r2SCAN+rVV10 gives Bi6LiNaPbSn in P21/m, no. 11 a net magnetic moment of 0.0 μB/atom. r2SCAN+U+rVV10 predicts that Cl2OW in Immm, no. 71 has a shear modulus of 32 GPa and a Young's modulus of 80 GPa. r2SCAN+rVV10 predicts that BrI2Li2Rb in Imm2, no. 44 has a density of 3.45 g/cm³ and an energy above competing phases of 31 meV/atom. Boltzmann equation in PET-MAD, on a structure that the potential relaxed and DFT didn't gives KPt2S3 in R-3m (temperature: 300) a mean lattice thermal conductivity at 300 K by the Boltzmann equation in a learned potential of 2.92 W/(m K), a lattice thermal conductivity in its best direction at 300 K by the Boltzmann equation in a learned potential of 4.05 W/(m K), a lattice thermal conductivity in its worst direction at 300 K by the Boltzmann equation in a learned potential of 0.65 W/(m K), a ratio of the best direction's lattice thermal conductivity to the worst's at 300 K by the Boltzmann equation in a learned potential of 6.21, a mean lattice thermal conductivity with one isotope of each element at 300 K by the Boltzmann equation in a learned potential of 2.94 W/(m K) and a mean width of the phonons, as a share of their frequency, at 300 K by the Boltzmann equation in a learned potential of 1.64 %. HSE06 gives Y2InSbO7 in Imma a calculated band gap of 4.0 eV. In the lab, Y2InSbO7 (pyrochlore, Fd-3m) shows an optical gap of 2.62 eV. vdW-DF-cx predicts that yttrium magnesium telluride (YMgTe2) in P-3m1, no. 164 has a net magnetic moment of 0.0 μB/atom. r2SCAN gives the (02-21) surface of Ba3Sn2SbO9 in P-3m1 a surface energy of 0.8 J/m2. r2SCAN predicts that Zn2SiF6 in Pa-3 has a scattering efficiency of the strongest Raman line above 50 cm⁻¹ of 69.9 10⁻⁹ per cm and steradian, a scattering efficiency of all the Raman lines above 50 cm⁻¹, longitudinal ones aside of 189.1 10⁻⁹ per cm and steradian, a share of the strongest Raman line in the spectrum's area of 37 % and a highest vibration at Γ, without the longitudinal shift of 747 cm⁻¹. r2SCAN predicts that intermetallic CaMg2Pd in Cmcm, no. 63 has a net magnetic moment of 0.0 μB/atom. HSE06 gives paraelectric LiNbO3 a net magnetic moment of 0.0 μB/atom. r2SCAN+rVV10 gives beta-BiI(001) a surface energy of 0.1 J/m2. r2SCAN predicts that intermetallic HfZr2Pd3Pt6 in P4/mmm, no. 123 has a net magnetic moment of 0.0 μB/atom.